Computed values

compound; case; theory; remark; minimum energy thermochemically required for the reaction at 0 K [eV]
the gas-phase dissociative ionization e⁻ + cod → C8H11 (SMILES [CH]1/C=C\CC/C=C\C1) + H⁺ + 2 e⁻; parent molecule: 1,5-cyclooctadiene; PBE0-D3(BJ)//ωB97X-D3(BJ); -; 17.04
Fe(NO)2⁻ formation through loss of neutral CO in DEA to gaseous Fe(CO)(NO)2; -; r2SCAN-D4//ωB97X-D3(BJ); not checked against measurements; 0.54
dissociative electron attachment to gas-phase Al(NH3) giving Al⁻ + NH3; -; PBE0-D3(BJ)//ωB97X-D3(BJ); "not checked against measurements; a structure keeps a stray imaginary mode"; 0.07
gas-phase dissociative ionization e⁻ + MoO(NMe2)2 → MoO(NMe2)⁺ + NMe2 + 2 e⁻; -; r2SCAN-D4//ωB97X-D3(BJ); not checked against measurements; 10.30
dissociative electron ionisation of isolated TiCl2(NH2) (products: TiCl2, NH2⁺, 2 e⁻); -; CCSD(T)//ωB97X-D3(BJ); not checked against measurements; 15.13
gas-phase ion-pair formation e⁻ + Sn(OtBu)2 → Sn(OtBu)⁺ + OtBu⁻ + e⁻; -; PBE0-D3(BJ)//ωB97X-D3(BJ); not checked against measurements; 8.00
gas-phase reaction e + ClO3F → ClO3 + F⁺ + 2e; -; ωB97M-V//ωB97X-D3(BJ); not checked against measurements; 20.17
the gas-phase ion-pair formation e⁻ + GaMe(NCO) → Ga(NCO)⁻ + CH3⁺ + e⁻; -; r2SCAN-D4//ωB97X-D3(BJ); not checked against measurements; 10.66